Formula & Case & Theory & Remark & Result \\
\hline
Re-substituted 2H-MoTe2 (P63/mmc, 12.5% of the Mo sublattice, 1.6×10²¹ dopants/cm³) & bulk, supercell with neutral dopants, fixed undoped r2SCAN+rVV10 lattice, Wyckoff site symmetry mm2, spin-orbit coupling omitted & TASK on r²SCAN+rVV10 geometries & not checked against measurements; another form is close in energy, and other methods may prefer it & valence-band shift ΔEv relative to the undoped crystal, aligned at the host cores -0.073 eV; spectral weight retained by the valence band edge 95 %; atom-projected weight of Re at the valence band edge EV 6.8 %; exchange splitting of the valence band maximum (minority minus majority spin) 0.089 eV \\
short-circuited Pt/BaTiO3/Pt heterostructure (tetragonal P4mm film, all layers (001)-oriented) & 17 cation planes thick, ending in TiO2, fcc Pt strained to fit the film, abrupt single-domain model, with Hf in place of all the outermost cations at its top interface, polarized toward the top interface, reached by spontaneous reversal from the opposite polarity & RPBE on r²SCAN+rVV10 geometries & not checked against measurements & out-of-plane internal field E_int in the film (positive if parallel to the polarization) 0.3 MV/cm \\